Calculated properties

compound; symmetry; method; remark; energy relative to the composition-weighted average of Rh3Co3Al2 and Ag3Co3Al2 in their Pm forms [meV atom⁻¹]
monoclinic AgRh5Co6Al4; Cm, monoclinic; DFT (PBEsol); doubtful: the cell and its end members may not have kept one structure; 18.36